{"compound": "VTiRb2Cl6", "space_group": "P-3m1, trigonal", "method": "r2SCAN+U", "theoretical electronic band gap [eV]": 1.97}
{"compound": "LiFe4CrO8", "space_group": "C2/m", "method": "PBE+U", "theoretical electronic band gap [eV]": 1.30}
{"compound": "La2SI2", "space_group": "R-3m, rhombohedral", "method": "HSE06 hybrid DFT", "theoretical electronic band gap [eV]": 0.00}
{"compound": "InGaSe2", "space_group": "R3m", "method": "DD-RSH-CAM with spin-orbit coupling", "theoretical electronic band gap [eV]": 1.58}
{"compound": "ScLa2Cl9", "space_group": "P63, hexagonal", "method": "HSE06 hybrid DFT", "theoretical electronic band gap [eV]": 5.22}
{"compound": "ThBeF6", "space_group": "I-4, tetragonal", "method": "PBE0", "theoretical electronic band gap [eV]": 9.87}
{"compound": "Sr2LiNaF6", "space_group": "P21/c, monoclinic", "method": "HSE06 hybrid DFT", "theoretical electronic band gap [eV]": 9.38}
{"compound": "double perovskite CuBiCs2Cl6", "method": "HSEsol", "theoretical electronic band gap [eV]": 2.11}